Task: estimate the r²SCAN+U shifted to the HSE06 gap result for FeVO3 (#14).
Answer: refractive index approximately perpendicular to (001) at a wavelength of 589 nm 2.64, real part of the refractive index for E ∥ b at 589 nm 2.74 and refractive index at 589 nm in a direction 4° from the a axis 3.46

Task: estimate the r²SCAN+rVV10 shifted to the HSE06 gap result for KHg2O2I (#180).
Answer: ordinary refractive index at 589 nm 2.27 and real part of the refractive index for E ∥ c at 589 nm 2.02

Q: What does r²SCAN shifted to the HSE06 gap give for GdHTe (#187)?
A: The ordinary refractive index at 589 nm is 3.36 and the real part of the refractive index for E ∥ c at 589 nm is 3.53.

Task: estimate the r²SCAN+U shifted to the HSE06 gap result for Fe3O2F2 (#51).
Answer: n_a(589 nm) 1.98, real part of the refractive index for E ∥ b at 589 nm 1.89 and real part of the refractive index for E ∥ c at 589 nm 1.91